hexagonal Hf3BaN4 in P63/mmc, Cl incorporated on the N sublattice (3-fold site), 1 in 24 by DFT-PBEsol -> substitutional energy 1.75 eV
orthorhombic Cu3PtSr2Ge4 in C222, Bi incorporated on the Ge sublattice (site 3 of 3), 1 in 12 by MACE-MPA-0 (machine-learned potential) -> substitutional energy 0.37 eV
NbMo3S3Se5 in Cm, Br substituting for Se (site 3 of 5), 1 in 10 by SevenNet-0 (machine-learned potential) (remark: doubtful: it includes the strain energy of another functional's geometry) -> substitutional energy 0.65 eV
D022 Al3Nb, Ni incorporated on the Al sublattice (site 1 of 2), 1 in 27 by DFT (r2SCAN) -> substitutional energy 1.28 eV
tetragonal AlCuPt2 in P4/mmm, Ge incorporated on the Pt sublattice, 1 in 16 by BEEF-vdW (remark: doubtful: it includes the strain energy of another functional's geometry) -> substitutional energy 1.94 eV
Sc5Co2Te in Fmmm, V substituting for Sc (4-fold site), 1 in 20 by PET-MAD-S 1.6 (machine-learned potential) -> substitutional energy 0.25 eV
Sc2AlSi2 in C2/m, Ga substituting for Si, 1 in 12 by DFT (r2SCAN) -> substitutional energy 0.44 eV
orthorhombic Ga7CuBa2 in C222, Al incorporated on the Ga sublattice (site 1 of 5), 1 in 21 by MACE-MPA-0 (machine-learned potential) -> substitutional energy 0.13 eV